DFT results

formula  space group  system  method  mean atomic volume [Å³/atom]
Cs1 Nb1 O6 W1  Imma  +1.5% biaxial strain in the (100) plane  PET-OMat-S (machine-learned potential)  16.8
C1 N3 Ta2 W2  P3m1  -  MACE-MPA-0 (machine-learned potential)  10.4
In8 S1 Se1 Te6  Cmm2  +2% uniaxial strain along [001]  PET-MAD-S 1.6 (machine-learned potential)  32.2
Hf3 Pb1 Se8  Cmmm  -1.5% uniaxial strain along [010]  PBEsol  26.5